{"compound": "Fe₅Co₂Pd₃", "space_group": "P4/mmm", "method": "MACE-MPA-0 (machine-learned potential)", "formation energy per atom [eV per atom]": 0.0}